Simulation summary

Formula  Symmetry  Case  Theory  Vacuum work function [eV]
lanthanum copper zinc silicide La$_2$CuZnSi$_2$  P$\bar{6}$m2, no. 187  (11$\bar{2}$0) surface plane, 4.2 Å film  r²SCAN  3.24
(110) intermetallic Ag$_2$In$_3$Bi surface  Fmm2, no. 42  9.9 Å film  HSE  3.97